Task: estimate the rev-vdW-DF2 result for the reaction Ru(acac)2(CO)2* → Ru(acac)2(CO)* + CO* on Ru(10-15) precovered with 1.2 acac per nm² (1.69 nm² cell, acac: acetylacetonate).
Answer: length of the breaking Ru-C bond in the transition state 2.38 Å, ν‡ (magnitude of the imaginary frequency, fixed slab) 190 1/cm, transition-state net Bader charge of the adsorbate -1.40 e and E_ZPE(TS) − E_ZPE(IS) -0.02 eV